Calculated properties

| formula | symmetry | system | functional | result |
|---|---|---|---|---|
| LaZn2Ga | P63/mmc | - | r2SCAN | nearest neighbours (Zn–Ga) 2.64 Å; nearest neighbours (La–Zn) 3.08 Å |
| CoRhTe6 | R-3 | - | r2SCAN | density 7.96 g/cm³ |
| LaCuSnS3 | P21/m | 119Sn Mössbauer spectrum | r2SCAN | isomer shift against CaSnO3 or SnO2 (Sn) 3.77 mm/s; quadrupole splitting (Sn) 1.50 mm/s; field gradient Vzz (Sn) -18.1 ×10²¹ V/m²; field gradient's asymmetry (Sn) 0.05 |
| PuSn3 | Pm-3m | - | r2SCAN | unscreened plasma energy of free electrons 3.79 eV; lowest plasmon 14.01 eV; plasmonic quality −ε1/ε2 at 633 nm 0.52; sunlight absorbed by an opaque piece 30 %; daylight through a 10 nm film 15 %; mean interband ε2 from 800 to 2500 nm 68 |
| La2AgAu6 | P-3m1 | - | r2SCAN | unscreened plasma energy of free electrons 4.43 eV; least unscreened plasma energy over polarisations 3.86 eV; lowest plasmon 10.41 eV; plasmonic quality −ε1/ε2 at 633 nm 0.66; sunlight absorbed by an opaque piece 39 %; daylight through a 10 nm film 40 % |
| Sr5Au2In | I4/mcm | - | r2SCAN | states at Fermi level with spin-orbit coupling 0.67 per eV per atom |
| Y3Co6Ge5 | Pmmn | - | r2SCAN | net magnetic moment 0.00 μB per atom |
| Pd9Ag2Sb | P4/mmm | - | r2SCAN | absorption of a small sphere in water (400 to 700 nm) 18 μm²/μm³; absorption of a small sphere in water (700 to 1350 nm) 4.0 μm²/μm³ |
| Y2CuGa3 | Fmmm | - | r2SCAN | reflectance (450 nm) 41 %; reflectance (550 nm) 42 %; reflectance (633 nm) 54 %; reflectance (650 nm) 55 % |
| KLi2PS4 | I-42m | - | r2SCAN | electrons per atom (filled shells, K 3p) 6.0; band centre from the valence band top (filled shells, K 3p) -12.43 eV; electrons per atom (filled shells, P 3p) 2.8; electrons per atom (filled shells, S 3p) 4.9; band centre from the valence band top (filled shells, S 3p) -1.87 eV |
| C16H12O5S | P-1 | - | r²SCAN+rVV10 | energy above hull 279 meV/atom; cohesive energy 5.17 eV/atom; density 1.59 g/cm³ |
| YAl3C3 | P63/mmc | - | r2SCAN | mean Bader charge (Y) 1.83 e; mean Bader charge (Al) 2.34 e; mean Bader charge (C) -2.95 e |
| Y4Ga2O | I4/mmm | - | r2SCAN | field gradient Vzz (Ga) -3.13 ×10²¹ V/m²; field gradient's asymmetry (Ga) 0.00; quadrupole coupling size (Ga) 13.0 MHz; highest NQR line (Ga) 6.48 MHz; field gradient Vzz (O) 4.66 ×10²¹ V/m²; field gradient's asymmetry (O) 0.00 |
| Mg2TaAlB8 | P6/mmm | - | r2SCAN | colour CIELAB (L*) 73; colour CIELAB (a*) -2; colour CIELAB (b*) 7; colour CIELAB (C*) 8 |
| CaMo2O4 | Fd-3m | - | GW (G₀W₀@r²SCAN) | computed band gap 2.71 eV |
| C16H19NO2S | P-1 | - | r²SCAN+rVV10 | field gradient Vzz (N) -9.85 ×10²¹ V/m²; field gradient's asymmetry (N) 0.30; quadrupole coupling size (N) 4.87 MHz; highest NQR line (N) 4.02 MHz; field gradient Vzz (S) 3.54 ×10²¹ V/m²; field gradient's asymmetry (S) 0.32 |